First-principles data

## BaEuF4 [#11]
DFT-r2SCAN results
G-modulus: 21 GPa
modulus of elasticity: 57 GPa

## PbCd2TiO6 [R3]
DFT-r2SCAN results
G-modulus: 46 GPa
modulus of elasticity: 126 GPa